Relaxed structures from a DFT study of these cases:
- an O vacancy with added 2 H near the interface of Al2O3 on GaN(0001)
- an O vacancy near the interface of Al2O3 on GaN(0001)

They can include metastable forms and reference structures, such as a clean host or a free molecule. Learned potentials proposed many of the starting structures, and made any amorphous part.

A periodic cell (Al52Ga75H6N75O78, charge +4), relaxed in r2SCAN:
286
Lattice="11.4785 0 0 -0.4415 11.47 0 -0.3313 -0.3754 23.6772" pbc="T T T"
N 2.559 4.009 0.039
N 7.891 5.514 0.048
N 0.822 10.09 0.041
N 8.772 2.46 0.122
N 6.559 0.18 0.246
N 0.357 1.695 0.193
N 10.982 4.787 0.154
N 4.785 6.293 0.165
N 3.947 9.365 0.185
N 1.71 7.066 0.263
N 10.063 7.848 0.315
N 6.993 8.564 0.305
N 9.18 10.898 0.278
Ga 5.179 1.495 0.677
Ga 2.175 2.208 0.703
Ga 7.387 3.744 0.688
Ga 4.33 4.484 0.742
Ga 10.501 3.01 0.799
Ga 1.261 5.244 0.809
Ga 9.606 6.013 0.835
Ga 6.576 6.733 0.844
Ga 3.5 7.582 0.837
Ga 2.572 10.629 0.75
Ga 10.993 11.347 0.808
Ga 8.322 0.737 0.866
Ga 0.37 8.359 0.853
Ga 5.673 9.857 0.891
Ga 8.738 9.11 0.954
N 5.191 1.452 2.662
N 2.119 2.209 2.67
N 10.509 2.975 2.739
N 7.402 3.734 2.677
N 4.313 4.497 2.703
N 1.239 5.265 2.749
N 2.548 10.624 2.709
N 10.961 11.377 2.747
N 8.296 0.694 2.789
N 9.618 6.021 2.776
N 6.535 6.782 2.778
N 3.445 7.567 2.768
N 0.361 8.333 2.783
N 5.648 9.864 2.807
N 8.738 9.1 2.856
Ga 3.436 0.941 3.338
Ga 5.643 3.224 3.332
Ga 6.512 0.198 3.382
Ga 0.361 1.699 3.363
Ga 8.73 2.488 3.377
Ga 2.556 3.978 3.362
Ga 10.951 4.752 3.396
Ga 7.85 5.495 3.386
Ga 4.759 6.273 3.378
Ga 1.677 7.045 3.401
Ga 10.069 7.806 3.419
Ga 6.962 8.572 3.429
Ga 3.866 9.36 3.392
Ga 0.8 10.115 3.409
Ga 9.189 10.896 3.423
N 6.507 0.181 5.331
N 3.412 0.932 5.303
N 0.335 1.687 5.325
N 8.726 2.47 5.335
N 5.632 3.225 5.298
N 2.528 3.981 5.327
N 7.836 5.513 5.335
N 4.74 6.286 5.333
N 3.848 9.352 5.342
N 10.928 4.748 5.354
N 1.646 7.041 5.354
N 10.048 7.806 5.369
N 6.952 8.582 5.372
N 0.77 10.102 5.357
N 9.173 10.878 5.369
Ga 5.172 1.447 5.934
Ga 4.3 4.493 5.925
Ga 11.377 -0.088 5.993
Ga 8.278 0.681 5.957
Ga 2.09 2.195 5.96
Ga 10.495 2.958 5.97
Ga 7.393 3.734 5.954
Ga 1.208 5.259 5.979
Ga 9.595 6.022 5.972
Ga 6.513 6.789 5.956
Ga 3.41 7.563 5.954
Ga 0.328 8.319 5.994
Ga 8.727 9.089 5.986
Ga 5.617 9.865 5.954
Ga 2.527 10.628 5.969
N 8.273 0.663 7.915
N 5.153 1.441 7.893
N 2.068 2.187 7.938
N 10.489 2.94 7.944
N 7.387 3.735 7.919
N 4.283 4.498 7.885
N 9.567 6.021 7.934
N 6.502 6.801 7.916
N 3.381 7.566 7.919
N 5.594 9.869 7.914
N 2.498 10.622 7.931
N -0.11 -0.107 7.963
N 1.176 5.257 7.966
N 0.306 8.309 7.967
N 8.717 9.082 7.955
Ga 6.496 0.189 8.509
Ga 3.402 0.922 8.548
Ga 8.707 2.442 8.525
Ga 5.61 3.22 8.481
Ga 2.526 3.973 8.504
Ga 4.725 6.293 8.467
Ga 6.925 8.602 8.511
Ga 3.824 9.356 8.521
Ga 0.317 1.658 8.6
Ga 10.86 4.74 8.55
Ga 7.807 5.524 8.558
Ga 1.629 7.048 8.567
Ga 10.02 7.785 8.586
Ga 0.756 10.081 8.6
Ga 9.157 10.871 8.57
N 5.598 3.23 10.441
N 4.706 6.308 10.414
N 6.481 0.23 10.467
N 3.396 0.916 10.533
N 8.695 2.437 10.479
N 2.533 3.969 10.483
N 10.8 4.731 10.536
N 6.886 8.642 10.478
N 3.792 9.366 10.487
N 9.159 10.861 10.545
N 0.308 1.615 10.637
N 7.756 5.535 10.557
N 1.621 7.021 10.602
N 9.993 7.758 10.572
N 0.754 10.024 10.595
Ga 7.364 3.709 11.038
Ga 4.313 4.528 10.97
Ga 1.143 5.193 10.968
Ga 3.415 7.578 11.046
Ga 5.557 9.948 11.021
Ga 5.16 1.482 11.07
Ga 2.098 2.192 11.122
Ga 10.428 2.913 11.093
Ga 6.427 6.849 11.054
Ga 8.663 9.09 11.064
Ga 8.246 0.662 11.174
Ga 0.263 8.252 11.231
Ga 2.49 10.614 11.183
Ga 9.488 6.011 11.27
Ga -0.573 11.254 11.263
H 8.252 0.631 12.716
O 4.722 4.674 12.845
O 0.871 4.981 12.807
O 7.304 3.359 12.883
O 6.369 7.322 12.902
O 3.833 7.517 12.904
O 8.734 8.917 12.945
O 5.162 10.168 12.873
O 5 1.674 13.015
O 1.953 2.451 12.986
O 10.392 2.906 13.091
O -0.39 10.573 13.133
O 2.482 10.93 13.09
O 9.006 6.133 13.204
O 0.032 7.895 13.191
Al 0.552 3.432 13.641
Al 5.149 8.561 13.613
Al 5.603 3.291 13.695
Al 7.942 7.514 13.692
Al 4.546 0.031 13.756
Al 3.967 5.971 13.773
Al 0.749 6.405 13.841
Al 8.739 2.9 13.874
Al 10.223 9.154 13.916
Al 1.05 10.95 14.248
Al 2.826 2.45 14.546
O 2.354 6.119 14.551
O 8.613 1.307 14.803
O 4.123 3.582 14.992
O -0.279 5.578 14.997
Al 9.368 5.753 14.985
O 6.629 8.512 14.994
H 3.114 9.245 15.049
O 0.519 0.696 15.141
O 4.098 9.174 15.064
O 5.697 0.058 15.163
O 3.391 0.887 15.153
O 6.578 2.984 15.207
O 1.324 3.15 15.249
O 8.948 4.042 15.165
O 9.306 7.806 15.198
O 9.345 10.3 15.25
Al 10.221 0.549 15.319
O 1.265 9.577 15.344
O 4.638 6.386 15.384
Al 6.973 1.256 15.48
O 7.445 5.937 15.597
Al 8 9.353 15.918
Al 6.156 7.044 16.089
Al 2.919 6.407 16.197
Al 7.456 4.215 16.283
Al 5.165 9.799 16.413
Al 4.53 0.894 16.615
O 10.399 1.736 16.62
Al 0.69 2.103 16.622
Al 4.391 3.95 16.738
Al 0.154 5.384 16.713
O 1.297 7.053 16.771
O 6.895 10.435 16.805
Al 0.92 8.918 16.898
O 9.901 5.885 17.005
O 6.328 1.404 17.133
Al 9.603 7.586 17.222
O 5.213 8.083 17.229
O 7.895 8.061 17.256
O 3.933 2.384 17.418
O 5.96 4.576 17.374
O 3.196 5.152 17.383
O 10.696 8.927 17.418
O 0.349 3.815 17.49
O 4.175 10.804 17.501
O 8.543 3.859 17.742
Al 9.525 2.442 17.94
O 1.495 1.308 17.966
Al 7.17 0.244 18.078
H 7.447 8.155 18.185
O 1.632 9.684 18.364
O 8.631 1.03 18.514
Al 9.121 5.311 18.752
Al 5.06 7.729 18.981
Al 1.615 -0.067 19.072
O 9.726 7.254 19.061
Al 3.499 2.356 19.179
Al 10.308 9.325 19.193
O -0.565 11.017 19.244
Al 5.953 4.705 19.258
O 4.666 6.05 19.338
O 10.589 2.244 19.355
Al 0.38 3.516 19.358
O 2.232 3.644 19.42
O 10.758 4.995 19.446
Al 2.951 5.326 19.376
O 1.662 6.611 19.447
O 8.711 10.118 19.404
Al 4.144 10.652 19.417
O 5.945 10.901 19.414
O 3.409 0.563 19.512
O 6.656 8.158 19.463
O 3.775 8.822 19.469
Al 9.941 0.511 19.64
O 4.962 3.292 19.715
O 7.606 5.236 19.716
Al 1.981 8.415 19.69
Al -0.169 6.673 19.915
Al 7.129 9.723 19.944
O 0.166 8.503 20.095
O 1.634 -0.334 21.078
O 6.805 2.092 21.334
O 0.557 3.643 21.284
O 3.115 5.168 21.285
O 3.995 10.637 21.338
O 9.356 0.64 21.356
O 3.442 2.265 21.433
O 5.862 4.819 21.504
O 2.095 8.601 21.497
Al 5.333 2.954 21.604
O 9.006 3.872 21.583
O 10.78 6.319 21.601
Al 3.163 0.439 21.706
Al 7.651 5.157 21.698
O 8.018 6.973 21.725
O 4.99 7.688 21.677
O 10.057 9.271 21.714
O 7.259 9.696 21.68
Al 2.274 3.657 21.822
Al 0.534 9.585 21.794
Al 8.4 2.147 21.926
Al 10.644 4.511 21.971
Al 4.54 5.932 21.994
Al 3.724 9.007 22.015
Al 8.804 10.491 22.141
Al 9.643 7.551 22.179
Al 6.695 8.08 22.161
H -0.003 1.304 22.85
H 6.254 -0.235 22.902
H 1.385 6.726 22.92
N 3.108 0.524 23.646
N 5.287 2.88 23.628

A periodic cell (Al52Ga75H6N75O78, charge +2), relaxed in r2SCAN:
286
Lattice="11.4785 0 0 -0.4415 11.47 0 -0.3313 -0.3754 23.6772" pbc="T T T"
N 7.9 5.517 0.041
N 0.83 10.108 0.032
N 8.775 2.469 0.122
N 2.563 4.023 0.077
N 10.986 4.796 0.124
N 6.568 0.19 0.237
N 0.366 1.702 0.196
N 4.778 6.288 0.169
N 6.997 8.562 0.167
N 3.938 9.385 0.182
N 1.713 7.079 0.252
N 10.077 7.846 0.302
N 9.189 10.903 0.311
Ga 5.191 1.503 0.675
Ga 2.182 2.215 0.708
Ga 7.395 3.756 0.682
Ga 2.576 10.647 0.738
Ga 10.508 3.022 0.778
Ga 4.342 4.492 0.756
Ga 1.253 5.26 0.802
Ga 9.612 6.017 0.81
Ga 6.586 6.762 0.783
Ga 3.507 7.595 0.819
Ga 0.375 8.378 0.835
Ga 5.699 9.841 0.83
Ga 11.003 11.35 0.808
Ga 8.328 0.744 0.864
Ga 8.715 9.093 0.901
N 5.2 1.452 2.663
N 2.127 2.21 2.676
N 10.517 2.978 2.728
N 7.41 3.736 2.679
N 4.323 4.497 2.715
N 1.242 5.27 2.743
N 6.544 6.79 2.739
N 2.557 10.633 2.704
N 10.972 11.381 2.749
N 8.301 0.698 2.789
N 9.627 6.02 2.759
N 3.451 7.57 2.756
N 0.369 8.34 2.772
N 8.737 9.095 2.819
N 5.662 9.861 2.765
Ga 3.446 0.942 3.339
Ga 5.653 3.221 3.334
Ga 6.518 0.19 3.366
Ga 0.367 1.703 3.36
Ga 8.741 2.491 3.372
Ga 2.561 3.983 3.357
Ga 10.955 4.755 3.385
Ga 7.854 5.505 3.364
Ga 4.774 6.28 3.358
Ga 1.685 7.051 3.39
Ga 10.073 7.808 3.39
Ga 6.967 8.572 3.405
Ga 3.88 9.364 3.367
Ga 0.813 10.119 3.402
Ga 9.194 10.888 3.398
N 6.512 0.171 5.32
N 3.424 0.928 5.306
N 0.345 1.687 5.322
N 8.738 2.466 5.335
N 5.641 3.215 5.301
N 2.536 3.976 5.32
N 10.937 4.744 5.341
N 7.843 5.511 5.321
N 4.753 6.282 5.317
N 1.656 7.037 5.342
N 10.056 7.801 5.343
N 3.859 9.35 5.322
N 6.959 8.579 5.35
N 0.784 10.102 5.351
N 9.183 10.872 5.35
Ga 8.283 0.67 5.945
Ga 5.183 1.435 5.945
Ga 7.402 3.732 5.947
Ga 4.309 4.49 5.919
Ga 6.522 6.789 5.947
Ga 3.423 7.561 5.94
Ga 11.387 -0.091 5.985
Ga 2.102 2.192 5.962
Ga 10.509 2.958 5.972
Ga 1.217 5.252 5.973
Ga 9.606 6.018 5.959
Ga 0.335 8.317 5.976
Ga 8.735 9.081 5.966
Ga 5.624 9.855 5.951
Ga 2.543 10.621 5.973
N 8.271 0.645 7.903
N 5.163 1.42 7.909
N 2.083 2.178 7.933
N 10.509 2.939 7.946
N 7.396 3.726 7.912
N 4.292 4.485 7.875
N 9.585 6.008 7.921
N 6.512 6.8 7.903
N 3.396 7.556 7.896
N 0.313 8.304 7.937
N 8.729 9.07 7.924
N 5.599 9.849 7.906
N 2.518 10.611 7.937
N -0.096 -0.11 7.952
N 1.189 5.24 7.951
Ga 6.501 0.152 8.532
Ga 8.724 2.425 8.501
Ga 5.615 3.208 8.482
Ga 2.538 3.96 8.521
Ga 7.819 5.523 8.539
Ga 4.733 6.281 8.464
Ga 1.639 7.039 8.541
Ga 6.945 8.601 8.518
Ga 3.836 9.333 8.548
Ga 9.167 10.855 8.55
Ga 3.402 0.914 8.572
Ga 0.339 1.652 8.611
Ga 10.88 4.74 8.573
Ga 10.031 7.778 8.575
Ga 0.769 10.068 8.595
N 8.723 2.414 10.445
N 5.609 3.207 10.443
N 4.715 6.285 10.398
N 6.48 0.161 10.494
N 2.546 3.953 10.489
N 7.764 5.53 10.524
N 1.618 7.009 10.515
N 10.009 7.746 10.543
N 6.93 8.644 10.47
N 3.793 9.319 10.512
N 9.17 10.85 10.503
N 3.382 0.915 10.562
N 0.332 1.611 10.637
N 10.827 4.737 10.579
N 0.767 10.009 10.577
Ga 7.396 3.698 10.962
Ga 4.322 4.521 11.011
Ga 1.184 5.211 10.994
Ga 6.428 6.851 11.031
Ga 8.261 0.636 11.145
Ga 5.17 1.439 11.056
Ga 10.454 2.905 11.087
Ga 3.388 7.511 11.076
Ga 8.716 9.089 11.098
Ga 5.559 9.87 11.132
Ga 2.094 2.209 11.222
Ga 0.285 8.224 11.212
Ga 2.497 10.594 11.196
Ga -0.573 11.244 11.235
Ga 9.476 6.026 11.283
H 8.314 0.615 12.684
O 7.376 3.321 12.805
O 1.149 5.087 12.849
O 6.321 7.427 12.812
O 4.688 4.57 12.872
O 3.594 7.251 12.908
O 5.022 9.963 12.947
O 5.092 1.591 12.983
O 8.909 8.912 12.961
O -0.449 10.631 13.046
O 1.879 2.563 13.087
O 10.404 2.963 13.051
O 0.122 7.855 13.113
O 2.438 11.001 13.114
O 8.866 6.162 13.17
Al 5.718 3.235 13.507
Al 7.882 7.644 13.592
Al 0.456 3.659 13.747
Al 4.895 8.238 13.705
Al 4.539 -0.031 13.786
Al 8.777 2.864 13.815
Al 0.753 6.428 13.941
Al 3.77 5.731 14.051
Al 10.442 9.07 14.068
Al 0.928 11.018 14.125
O 8.583 1.293 14.741
Al 2.729 2.629 14.657
O -0.391 5.197 14.742
Al 9.243 5.738 14.946
O 2.215 6.283 14.92
O 4.905 6.72 14.973
O 6.989 8.466 15.005
O 0.463 0.777 15.069
O 6.396 2.98 15.141
O 3.787 4.033 15.064
O 8.848 3.963 15.135
O 4.113 9.221 15.149
O 5.723 0.019 15.161
O 3.485 1.108 15.157
O 9.802 7.614 15.19
O 0.725 9.624 15.181
Al 10.163 0.472 15.268
O 9.39 10.235 15.251
Al 6.943 1.278 15.432
O 1.176 3.215 15.398
O 7.452 5.891 15.619
H 3.396 8.711 15.608
Al 6.248 7.097 16.003
Al 8.102 9.395 16.054
Al 7.387 4.181 16.292
Al 5.225 9.904 16.421
Al -0.182 4.893 16.529
Al 4.544 1.035 16.637
Al 0.562 1.918 16.613
O 10.291 1.423 16.719
Al 2.189 6.77 16.661
Al 4.21 4.2 16.788
O 6.953 10.499 16.835
O 9.674 5.665 16.895
Al 1.139 9.203 16.869
O 0.469 6.451 16.981
Al 10.165 7.411 17.048
O 6.341 1.466 17.102
O 8.34 8.089 17.227
O 5.869 4.649 17.342
O 5.504 8.167 17.257
O 3.911 2.545 17.396
O -0.558 8.977 17.436
O -0.095 3.469 17.539
O 3.088 5.405 17.479
O 4.183 10.913 17.488
O 8.437 3.731 17.766
O 1.501 1.28 17.934
Al 9.602 2.434 17.987
Al 7.171 0.322 18.093
H 8.045 8.16 18.144
O 1.705 9.927 18.467
O 8.588 1.079 18.65
Al 9.108 5.302 18.662
O 9.861 7.16 18.938
Al 5.111 7.761 18.965
Al 10.353 9.336 19.09
Al 1.582 0.025 19.169
Al 3.493 2.441 19.158
Al 5.948 4.743 19.217
O 2.175 3.686 19.342
O -0.583 11.037 19.303
Al 0.329 3.457 19.418
Al 2.937 5.392 19.386
O 4.69 6.087 19.378
O 3.801 8.851 19.419
O 8.715 10.061 19.364
Al 4.1 10.689 19.381
O 5.923 10.921 19.383
O 10.582 2.169 19.497
O 10.733 4.925 19.487
O 1.689 6.679 19.479
O 3.426 0.676 19.556
Al 1.989 8.491 19.636
Al 9.908 0.488 19.693
O 4.956 3.339 19.72
O 7.6 5.258 19.679
Al -0.133 6.656 19.847
O 6.556 8.172 19.849
Al 7.123 9.786 19.953
O 0.162 8.545 20.08
O 1.618 -0.239 21.119
O 0.577 3.623 21.318
O 3.097 5.167 21.287
O 3.98 10.664 21.321
O 9.337 0.624 21.407
O 6.788 2.105 21.352
O 3.451 2.33 21.479
O 5.866 4.841 21.531
O 2.085 8.678 21.461
Al 5.33 2.992 21.608
O 8.997 3.873 21.582
O 10.826 6.334 21.571
Al 3.182 0.491 21.695
Al 7.66 5.165 21.668
O 8.067 6.956 21.707
O 4.892 7.683 21.733
O 7.271 9.775 21.693
O 10.066 9.281 21.756
Al 0.518 9.62 21.754
Al 8.394 2.148 21.919
Al 2.275 3.678 21.875
Al 10.644 4.53 21.918
Al 6.675 8.084 21.917
Al 4.521 5.942 21.991
Al 3.705 9.033 22.005
Al 9.676 7.55 22.158
Al 8.811 10.487 22.179
H 6.278 -0.211 22.894
H 0.017 1.305 22.851
H 1.375 6.735 22.909
N 3.121 0.546 23.648
N 5.295 2.892 23.645

A periodic cell (Al52Ga75H6N75O78, charge +2), relaxed in r2SCAN:
286
Lattice="11.4785 0 0 -0.4415 11.47 0 -0.3313 -0.3754 23.6772" pbc="T T T"
N 7.864 5.503 0.037
N 8.743 2.46 0.104
N 2.528 4.016 0.069
N 10.956 4.791 0.145
N 0.796 10.099 0.051
N 6.54 0.176 0.237
N 0.336 1.696 0.197
N 4.748 6.272 0.174
N 6.959 8.565 0.155
N 3.905 9.37 0.231
N 1.683 7.068 0.267
N 10.042 7.846 0.307
N 9.164 10.894 0.277
Ga 5.165 1.491 0.687
Ga 2.154 2.21 0.714
Ga 7.358 3.743 0.682
Ga 10.471 3.011 0.787
Ga 4.313 4.472 0.758
Ga 1.229 5.247 0.82
Ga 9.573 6.011 0.822
Ga 6.557 6.756 0.785
Ga 3.479 7.57 0.848
Ga 2.543 10.636 0.779
Ga 10.965 11.35 0.818
Ga 8.303 0.736 0.855
Ga 0.341 8.361 0.854
Ga 8.68 9.096 0.901
Ga 5.675 9.837 0.855
N 5.18 1.447 2.666
N 2.106 2.209 2.676
N 10.494 2.976 2.729
N 7.39 3.733 2.673
N 4.302 4.493 2.714
N 6.525 6.791 2.737
N 2.533 10.627 2.726
N 10.947 11.379 2.75
N 8.283 0.696 2.777
N 1.223 5.266 2.754
N 9.604 6.02 2.763
N 3.431 7.564 2.773
N 0.348 8.334 2.78
N 8.715 9.097 2.816
N 5.644 9.859 2.779
Ga 5.635 3.221 3.339
Ga 6.504 0.191 3.377
Ga 3.426 0.944 3.352
Ga 0.346 1.703 3.368
Ga 8.717 2.489 3.377
Ga 2.544 3.981 3.372
Ga 10.935 4.753 3.397
Ga 7.832 5.501 3.372
Ga 4.758 6.273 3.371
Ga 1.665 7.046 3.409
Ga 10.05 7.808 3.403
Ga 6.95 8.57 3.421
Ga 3.864 9.359 3.387
Ga 0.786 10.115 3.417
Ga 9.17 10.889 3.409
N 6.506 0.182 5.323
N 3.412 0.936 5.306
N 0.333 1.693 5.322
N 8.724 2.472 5.33
N 5.632 3.225 5.297
N 2.529 3.983 5.329
N 10.929 4.75 5.347
N 7.833 5.515 5.322
N 4.747 6.287 5.322
N 3.855 9.354 5.334
N 1.651 7.04 5.352
N 10.047 7.807 5.351
N 6.952 8.585 5.36
N 0.769 10.102 5.354
N 9.168 10.88 5.352
Ga 5.174 1.449 5.946
Ga 4.305 4.497 5.934
Ga 11.374 -0.086 5.991
Ga 8.275 0.683 5.965
Ga 2.09 2.199 5.974
Ga 10.492 2.963 5.978
Ga 7.391 3.737 5.962
Ga 1.21 5.258 5.991
Ga 9.594 6.022 5.971
Ga 6.516 6.793 5.962
Ga 3.419 7.563 5.957
Ga 0.33 8.317 5.994
Ga 8.728 9.091 5.982
Ga 5.622 9.87 5.967
Ga 2.531 10.627 5.972
N -0.1 -0.103 7.945
N 8.275 0.67 7.917
N 5.158 1.451 7.892
N 2.078 2.191 7.937
N 10.495 2.95 7.94
N 7.391 3.736 7.917
N 4.3 4.505 7.883
N 9.581 6.016 7.923
N 6.519 6.81 7.911
N 3.407 7.565 7.909
N 8.736 9.088 7.934
N 5.613 9.882 7.918
N 2.512 10.62 7.92
N 1.197 5.254 7.966
N 0.326 8.302 7.95
Ga 6.495 0.21 8.546
Ga 8.716 2.449 8.544
Ga 5.616 3.224 8.515
Ga 2.553 3.973 8.527
Ga 4.747 6.295 8.493
Ga 6.952 8.611 8.524
Ga 3.842 9.357 8.53
Ga 3.412 0.919 8.561
Ga 0.321 1.662 8.605
Ga 10.88 4.745 8.569
Ga 7.819 5.524 8.566
Ga 1.659 7.047 8.576
Ga 10.038 7.785 8.579
Ga 0.766 10.079 8.597
Ga 9.168 10.877 8.574
N 4.75 6.313 10.428
N 6.466 0.272 10.497
N 3.392 0.902 10.52
N 8.716 2.45 10.489
N 5.607 3.237 10.458
N 2.58 3.963 10.495
N 7.78 5.53 10.54
N 10.029 7.754 10.535
N 6.943 8.661 10.473
N 3.828 9.368 10.477
N 9.18 10.881 10.525
N 0.311 1.625 10.604
N 10.845 4.741 10.551
N 1.681 7.013 10.582
N 0.769 10.014 10.563
Ga 1.196 5.191 10.986
Ga 5.596 9.957 11.024
Ga 2.101 2.181 11.113
Ga 10.451 2.923 11.125
Ga 7.372 3.711 11.062
Ga 4.353 4.545 11.055
Ga 6.476 6.865 11.08
Ga 3.471 7.589 11.084
Ga 8.734 9.108 11.084
Ga 8.256 0.669 11.187
Ga 5.11 1.509 11.179
Ga 0.305 8.232 11.216
Ga 2.505 10.596 11.18
Ga 9.51 6.021 11.26
Ga -0.547 11.263 11.269
H 8.284 0.607 12.722
O 1.055 4.936 12.829
O 5.286 10.146 12.849
O 7.311 3.338 12.895
O 4.795 4.767 12.912
O 6.501 7.37 12.884
O 3.94 7.559 12.911
O 8.975 8.954 12.93
O 4.706 1.917 13.011
O 1.878 2.328 12.963
O 10.419 2.963 13.092
O 9.003 6.132 13.136
O 0.157 7.819 13.106
O -0.32 10.684 13.08
O 2.496 10.8 13.063
Al 0.605 3.412 13.689
Al 8.081 7.639 13.674
Al 5.29 8.574 13.694
Al 5.628 3.295 13.765
Al 0.847 6.36 13.839
Al 8.75 2.908 13.904
Al 4.06 6.071 13.855
Al 10.49 9.178 14.016
Al 4.074 11.015 13.969
Al 1.083 11.055 14.247
Al 2.994 2.308 14.37
O 2.425 6.221 14.649
O 8.683 1.341 14.777
O -0.251 5.461 14.919
Al 9.388 5.771 14.887
O 6.836 8.595 14.882
O 4.23 9.437 14.942
O 5.587 0.454 15.047
O 4.171 3.54 14.991
O 3.154 0.66 15.146
O 9.555 7.66 15.096
O 0.684 9.495 15.143
O 0.473 0.697 15.215
O 9.002 4.073 15.172
O 9.412 10.243 15.226
O 6.693 2.975 15.258
O 1.436 3.072 15.253
Al 10.178 0.502 15.381
O 4.803 6.62 15.393
Al 7.056 1.181 15.615
O 7.514 5.979 15.687
Al 7.898 9.652 15.913
Al 6.424 7.301 16.174
Al 7.482 4.247 16.291
Al 3.018 6.625 16.277
Al 4.521 0.835 16.51
Al 0.702 2.022 16.597
Al -0.037 5.191 16.641
Al 3.974 9.091 16.612
O 7.274 11.114 16.576
Al 4.372 3.938 16.712
Al 0.943 8.842 16.726
O 10.385 1.573 16.781
O 1.04 6.701 16.924
O 9.85 5.925 17.028
Al 9.53 7.667 16.983
O 7.907 8.314 17.097
O 6.134 1.412 17.25
O 3.817 2.35 17.284
O 5.949 4.5 17.384
O 3.249 5.217 17.379
O 5.308 8.112 17.381
O 10.787 8.837 17.426
O 0.191 3.683 17.476
O 3.85 10.702 17.482
O 8.566 3.88 17.754
H 1.303 6.669 17.904
H 2.473 10.238 17.908
Al 9.558 2.478 18.009
Al 7.176 0.37 18.098
O 1.529 1.403 18.107
O 1.601 9.872 18.312
O 8.527 1.21 18.737
Al 9.079 5.394 18.715
Al 3.337 2.322 18.985
O 9.666 7.308 19.102
Al 5.066 7.704 19.09
Al 10.25 9.27 19.118
Al 1.506 0.052 19.236
Al 5.918 4.646 19.209
Al 2.994 5.282 19.348
O 8.689 10.151 19.315
O 5.926 10.791 19.257
O -0.611 10.998 19.271
O 10.612 2.225 19.441
Al 0.345 3.52 19.364
O 2.17 3.673 19.361
O 10.738 5.02 19.424
O 4.666 6.03 19.394
O 1.672 6.632 19.369
O 3.712 8.841 19.428
Al 4.156 10.677 19.477
O 3.4 0.577 19.589
Al 9.894 0.516 19.66
O 4.812 3.292 19.671
O 7.558 5.223 19.708
Al 1.979 8.408 19.74
Al -0.256 6.704 19.892
O 6.498 8.104 19.945
Al 7.147 9.677 19.863
O 0.19 8.533 20.019
O 1.595 -0.289 21.121
O 6.746 2.097 21.318
O 0.54 3.662 21.292
O 3.048 5.167 21.278
O 9.356 0.643 21.388
O 3.981 10.622 21.363
O 3.401 2.286 21.531
O 5.809 4.788 21.518
O 2.045 8.63 21.519
Al 5.256 2.948 21.576
O 8.98 3.868 21.574
O 10.79 6.337 21.596
O 7.276 9.762 21.626
Al 3.162 0.472 21.73
Al 7.61 5.141 21.672
O 8.02 6.932 21.732
O 4.823 7.657 21.734
O 10.057 9.264 21.699
Al 0.482 9.609 21.812
Al 8.357 2.142 21.901
Al 2.24 3.663 21.86
Al 6.636 8.083 21.908
Al 10.616 4.518 21.961
Al 4.48 5.905 22.001
Al 3.671 9.004 22.082
Al 8.791 10.494 22.141
Al 9.614 7.54 22.173
H 6.247 -0.232 22.894
H -0.026 1.303 22.853
H 1.353 6.716 22.925
N 5.262 2.87 23.638
N 3.088 0.517 23.665
